Computed values

Within HSE06 on r2SCAN geometries, an O atom (bonded to 1 In, 1 Ga and 1 Zn; 2.97 Å from the defect) at an O vacancy (charge 0; the missing O was bonded to 1 In and 2 Ga; nearest metals In at 1.6 Å, Ga at 1.6 Å, Ga at 2.5 Å, Ga at 3.3 Å and Ga at 3.6 Å) in low-density amorphous InGaZnO4 (4.75 g/cm³) (remark: such values missed their lab check; a learned potential made the glass; includes a lasting rearrangement of the glass) is found to have an oxygen-17 quadrupolar coupling C_Q of 5.12 MHz.